Computed values

amorphous In-Ga-Zn oxide (In:Ga:Zn = 2:1:1), O atom (bonded to 1 In and 2 Ga; 2.93 Å from the defect) at an O vacancy (charge +2; the missing O was bonded to 2 In and 2 Zn; nearest metals Zn at 2.2 Å, Zn at 2.4 Å, In at 2.5 Å, In at 2.7 Å and Ga at 2.9 Å) by r2SCAN (remark: such values missed their lab check; a learned potential made the glass; includes a lasting rearrangement of the glass; the sign means little, as η is near 1) => C_Q(¹⁷O) 4.73 MHz, η (EFG) 0.93
amorphous In-Zn mixed oxide with a molar In-to-Zn ratio of 1:3, O atom (neighbours Zn at 1.98 Å (which has 4 O), Zn at 1.99 Å (4 O), Zn at 2.06 Å (3 O), In at 2.10 Å (5 O); 2.74 Å from the defect) at an O vacancy (charge 0; the missing O was bonded to 2 In and 2 Zn; nearest metals Zn at 1.6 Å, Zn at 1.8 Å, In at 1.9 Å, In at 2.8 Å and Zn at 2.9 Å) by r2SCAN (remark: such values missed their lab check; a learned potential made the glass; the sign means little, as η is near 1) => C_Q(¹⁷O) 0.86 MHz, η (EFG) 0.89
amorphous In-Ga-Zn oxide (In:Ga:Zn = 1:1:2), O atom (bonded to 1 In, 1 Ga and 1 Zn at 1.81 to 2.05 Å), defect-free, quenched sample 6 by r2SCAN (remark: such values missed their lab check; a learned potential made the glass) => C_Q(¹⁷O) 4.68 MHz, η (EFG) 0.51
low-density amorphous structure of InGaZnO4 at 5.24 grams per cubic centimetre, O atom (bonded to 2 Ga and 1 Zn; 2.99 Å from the defect) at an O vacancy (charge 0; the missing O was bonded to 2 In and 1 Zn; nearest metals In at 1.6 Å, In at 1.7 Å, Zn at 2.2 Å, Ga at 3.2 Å and Zn at 3.3 Å) by LAK on r²SCAN geometries (remark: such values missed their lab check; a learned potential made the glass) => C_Q(¹⁷O) 3.45 MHz
a-Ga2O3, O atom (bonded to 4 Ga; 2.24 Å from the defect) at an O vacancy holding one H (charge +1; as H on metal; the missing O was bonded to 3 Ga; nearest metals Ga at 1.8 Å, Ga at 1.9 Å, Ga at 2.4 Å, Ga at 3.3 Å and Ga at 3.6 Å) by LAK on r²SCAN geometries (remark: such values missed their lab check; a learned potential made the glass) => C_Q(¹⁷O) 2.40 MHz
amorphous In-Ga mixed oxide with a molar In-to-Ga ratio of 1:1, O atom (bonded to 1 In and 2 Ga at 1.83 to 2.13 Å), defect-free, quenched sample 1 by HSE06 on r²SCAN geometries (remark: such values missed their lab check; a learned potential made the glass) => C_Q(¹⁷O) 4.56 MHz
amorphous InGaZnO_x (In/Ga/Zn molar ratio 2/1/3), O atom (bonded to 1 Ga and 3 Zn; to 2 Ga and 2 Zn without the defect; 1.98 Å from the defect) at interstitial H (charge +1; as a hydroxyl; nearest metals Zn at 2.3 Å, Zn at 2.4 Å, Ga at 2.5 Å, In at 2.9 Å and In at 2.9 Å) by HSE06 on r²SCAN geometries (remark: such values missed their lab check; a learned potential made the glass) => C_Q(¹⁷O) -4.48 MHz
amorphous In-Zn mixed oxide with a molar In-to-Zn ratio of 1:1, O atom (bonded to 2 In and 1 Zn; to 2 In and 2 Zn without the defect; 2.67 Å from the defect) at an O vacancy holding one H (charge +1; as H on metal; the missing O was bonded to 1 In and 3 Zn; nearest metals Zn at 1.9 Å, In at 1.9 Å, Zn at 2.1 Å, Zn at 2.6 Å and Zn at 3.3 Å) by HSE06 on r²SCAN geometries (remark: such values missed their lab check; a learned potential made the glass) => C_Q(¹⁷O) 4.35 MHz
amorphous InGaZnO_x (In/Ga/Zn molar ratio 2/3/1), O atom (bonded to 2 In, 1 Ga and 1 Zn; to 1 In, 1 Ga and 1 Zn without the defect; 3.63 Å from the defect) at an O vacancy holding one H (charge +1; as H on metal; the missing O was bonded to 1 In, 2 Ga and 1 Zn; nearest metals Ga at 2.0 Å, Ga at 2.2 Å, Zn at 2.2 Å, In at 2.6 Å and Ga at 2.9 Å) by LAK on r²SCAN geometries (remark: such values missed their lab check; a learned potential made the glass; includes a lasting rearrangement of the glass) => C_Q(¹⁷O) 3.54 MHz
amorphous In-Ga-Zn oxide (In:Ga:Zn = 4:1:1), O atom (bonded to 4 In; 3.44 Å from the defect) at an O vacancy holding one H (charge -1; as H on metal; the missing O was bonded to 1 In and 2 Ga; nearest metals Zn at 1.7 Å, In at 1.8 Å, In at 2.3 Å, In at 2.4 Å and Ga at 3.5 Å) by HSE06 on r²SCAN geometries (remark: such values missed their lab check; a learned potential made the glass; metals trap two of the electrons, and in HSE06 such forms are almost never as stable as charge +1) => C_Q(¹⁷O) 0.81 MHz
a-In2O3, O atom (bonded to 4 In at 2.08 to 2.40 Å), defect-free, quenched sample 4 by r²SCAN with semicore states (remark: such values missed their lab check; a learned potential made the glass) => C_Q(¹⁷O) -1.30 MHz
amorphous In-Zn oxide (In:Zn = 2:1), O atom (bonded to 3 In; 3.95 Å from the defect) at interstitial H (charge -1; as H on metal; nearest metals Zn at 1.6 Å, Zn at 1.7 Å, In at 3.0 Å, Zn at 3.3 Å and In at 3.4 Å) by LAK on r²SCAN geometries (remark: such values missed their lab check; a learned potential made the glass; usually not the lowest form at this charge) => C_Q(¹⁷O) 3.60 MHz
amorphous InGaZnO_x (In/Ga/Zn molar ratio 4/2/3), O atom (bonded to 4 Zn; 3.61 Å from the defect) at an O vacancy (charge 0; the missing O was bonded to 1 In, 1 Ga and 2 Zn; nearest metals Ga at 1.7 Å, Zn at 1.9 Å, Zn at 2.0 Å, In at 2.9 Å and Ga at 3.2 Å) by HSE06 on r²SCAN geometries (remark: such values missed their lab check; a learned potential made the glass) => C_Q(¹⁷O) -1.59 MHz
amorphous InGaZnO_x (In/Ga/Zn molar ratio 2/1/2), O atom (bonded to 1 In and 2 Zn; 2.66 Å from the defect) at interstitial H (charge -1; as H on metal; nearest metals In at 1.8 Å, Zn at 1.8 Å, In at 3.0 Å, Zn at 3.1 Å and Zn at 3.2 Å) by LAK on r²SCAN geometries (remark: such values missed their lab check; a learned potential made the glass; usually not the lowest form at this charge) => C_Q(¹⁷O) 4.77 MHz
amorphous InGaZnO_x (In/Ga/Zn molar ratio 1/3/2), O atom (bonded to 3 In and 1 Zn; 3.36 Å from the defect) at an O vacancy (charge +2; the missing O was bonded to 1 In, 1 Ga and 1 Zn; nearest metals In at 2.4 Å, Zn at 2.4 Å, Ga at 3.2 Å, Ga at 3.3 Å and In at 3.4 Å) by HSE06 on r²SCAN geometries (remark: such values missed their lab check; a learned potential made the glass; includes a lasting rearrangement of the glass) => C_Q(¹⁷O) -3.57 MHz
amorphous In-Ga-Zn oxide (In:Ga:Zn = 5:1:3), O atom (bonded to 3 In; 3.31 Å from the defect) at an O vacancy holding one H (charge +1; as H on metal; the missing O was bonded to 3 In and 1 Zn; nearest metals In at 2.0 Å, In at 2.4 Å, In at 2.5 Å, Zn at 2.9 Å and In at 3.4 Å) by r2SCAN (remark: such values missed their lab check; a learned potential made the glass; the structure isn't a minimum in HSE06) => C_Q(¹⁷O) 6.41 MHz, η (EFG) 0.59